Calculations on the (10-10) surface of Rh-Co compound Rh5Co (space group P-3m1) (4.6 Å slab) with r2SCAN yield a surface energy of 2.43 J/m².
With GW (G0W0 from HSE06), we obtain for TeS2 (space group C2) a calculated band gap of 2.14 eV.
Calculations on Sb substituting for Ge (site 3 of 3) in Sn3Ge3Se2Te4 (space group P1) (1 in 6) with HSE06 (remark: doubtful: it includes the strain energy of another functional's geometry) yield a substitution energy of 0.73 eV.
With PBEsol, we obtain for the Pt-Pd-Ag-Au compound PtPd4Ag3Au (space group Imm2) a volume of 15.4 Å³ per atom.
Calculations on a (110) slab of ordered Ta1.5Nb0.5Mn (~9 Å thick ({110} of the parent cubic lattice)) with r²SCAN-L yield a work function of 4.49 eV.
Calculations on Ti8ZnSb2 (titanium zinc antimonide) (space group P-1) with optB88-vdW yield a density of states within about 0.4 eV of the Fermi level of 1.164 states/eV per atom.
Calculations on Nb4B7C (space group P-6m2) with HSE06 yield an energy of formation of -0.56 eV per atom.
Calculations on the (100) surface of YTi2Co2 (space group I4/mmm) (8.2 Å film) with HSE06 yield a work function of 3.63 eV.
Calculations on a neutral platinum vacancy (V_Pt) (site 2 of 4) in SrPt4ZnSb (strontium platinum zinc antimonide) (space group P-1) (42-atom supercell, referenced to the pure elements) with HSE06 (remark: doubtful: it includes the strain energy of another functional's geometry) yield a defect formation energy of 2.42 eV.
Calculations on Ge3SnSi4 (space group Cm) with SevenNet-l3i5 (machine-learned potential) yield a volume of 23.1 Å³ per atom.
Experiment gives SiC (P63mc) a band gap of 3.0 eV (6H, indirect). Calculations on 6H-SiC with optB88-vdW yield a calculated widest gap near the Fermi level of 2.182 eV and a calculated gap between filled and empty levels of 2.182 eV.
With mBEEF, we obtain for a neutral H interstitial in In7GaSb8 (space group Pmm2) (32-atom cell) a calculated gap between filled and empty levels of 0.000 eV.
With r2SCAN, we obtain for CoCuPt2NiAl5 (space group Amm2) an energy of formation of -0.68 eV per atom.
With r2SCAN, we obtain for the (100) surface of Sr3PdCu (space group P21/m) (14.1 Å film) a surface energy of 0.54 J/m².
With PBEsol, we obtain for L21 TaNi2Ga (1 1 0) (6.3 Å slab) a surface energy of 2.20 J/m².
Calculations on the (1 0 0) surface of ZrSnS4 (zirconium tin sulfide) (space group P21) (12.5 Å slab) with r2SCAN yield a mean distance to the nearest neighbour of 2.450 Å, a distance between the film's outermost nuclei of 12.13 Å and a shortest distance between two atoms of 2.388 Å.
With LDA, we obtain for the (1 0 0) surface of Ru-Ir compound Ru5Ir4 (space group I4/mmm) (4.0 Å slab) a calculated band gap of 0.00 eV.
Calculations on a (0001) slab of Co-Cu compound CoCu4 (film thickness ~10 Å, {111}-oriented with respect to the parent cubic axes, Ag in place of the outermost Cu) with HSE03 yield a net moment of 0.41 μB per atom.
With LDA, we obtain for a neutral Mo vacancy (site 2 of 2) in Ta2Mo2S7Te (space group P3m1) (36-atom cell) a density of states within about 0.4 eV of the Fermi level of 0.464 states/eV per atom.
With r2SCAN, we obtain for Pd3Te2 (space group Cmcm) a density of states within about 0.4 eV of the Fermi level of 0.529 states/eV per atom.
With r²SCAN+rVV10, we obtain for the Y-Pd-Ag compound Y3Pd12Ag (space group P4/mmm) a density of states within about 0.4 eV of the Fermi level of 0.616 states/eV per atom.
With PET-OMat-S (machine-learned potential), we obtain for the (100) surface of WMnNi2 (space group I4/mmm) (3.5 Å film) a surface energy of 2.62 J/m².
With optB88-vdW+SOC, we obtain for the Ti-Au compound TiAu2 (space group I4/mmm) a density of states within about 0.4 eV of the Fermi level of 0.720 states/eV per atom, a largest spin moment on one atom of 0.278 μB and a largest orbital moment on one atom, in size of 0.051 μB.
Calculations on Zr3V2Ag (space group P4/mmm) with AM05 yield a density of states within about 0.4 eV of the Fermi level of 1.389 states/eV per atom.